Simulation summary

compound  system  method  remark  adsorption energy for molecular (undissociated) adsorption, negative if favorable [eV]
a-Si3N4 with an areal density of 4.3 per nm² for NH2 and 4.3 per nm² for NH  Mo(CO)6 adsorbed on a full inhibitor layer of CF3COOH (bound by CF3COOH + NH2* → C2O2F3* + NH3; 3.4 per nm²), A = 1.16 nm² per cell  HSE06-D3(BJ)//r²SCAN+rVV10  not checked against measurements; one patch of a glass that a learned potential made; the slab has a lower form  -0.48